DFT results

crystal, space group, functional, ρ [g/cm³]
Y2Ni4RhAs3, P-4m2, r²SCAN, 7.87